[WC] MgCd3S3Se (P3m1), (0001) in-plane biaxial strain of +2.4%: cell volume per atom = 25.9 A^3/atom
[HSE06] Zr2IrNi3 (R-3m): cell volume per atom = 14.5 A^3/atom
[SevenNet-l3i5 (machine-learned potential)] TaTi2C3 (P-6m2): cell volume per atom = 11.0 A^3/atom
[SCAN+rVV10] AlVO4 (F-43m), at 6 GPa: cell volume per atom = 19.9 A^3/atom